r2SCAN+SOC + Boltzmann transport with a constant mean free path run on Lu7Pd2Te2 (space group Imm2), r2SCAN structure, axes a < c < b (remark: the same calculation in r2SCAN missed its lab check; so anisotropic that a polycrystal's value can lie far from the mean) finished: apparent carrier concentration from the magnitude of the mean Hall coefficient at 295 K = 3.70 ×10²² cm⁻³, μH/λ at 295 K (mean free path λ in nm) = 0.574 cm²/Vs